Calculated properties

Li2Te, (111) film, about 11 Å thick, with In for the outermost Li; DFT (PBE); electron affinity: 2.78 eV